1. shorted FeCAP made of (001)-oriented Pca21 Hf0.5Zr0.5O2 and (0001)-oriented, zirconium-terminated ZrB2 electrodes, 8 cation planes thick, ordered alloy, AlB2-type ZrB2 strained to fit the film, abrupt single-domain model, polarization counted from cubic fluorite, at the interface that the polarization points away from: r²SCAN+rVV10 (remark: not checked against measurements; the film became distorted at an interface) areal density of contacts from the film's O to the electrode's Zr 22.7 per nm², shortest length of contacts from the film's O to the electrode's Zr 2.21 Å, mean length of contacts from the film's O to the electrode's Zr 2.30 Å, areal density of contacts from the film's Hf to the electrode's Zr 12.6 per nm², shortest length of contacts from the film's Hf to the electrode's Zr 3.09 Å, mean length of contacts from the film's Hf to the electrode's Zr 3.56 Å